First-principles data

| Crystal | Space group | Theory | Calculated E_g (with SOC) [eV] |
|---|---|---|---|
| LaHfAuAs3 | P21/m, #11 | r²SCAN | 0.00 |
| MgMn2AuN | P4/mmm, #123 | r²SCAN | 0.00 |
| BaIr2BP | I4mm, #107 | HSE06 | 0.00 |
| MnSbS3 | Pnma, #62 | r2SCAN+rVV10 | 0.00 |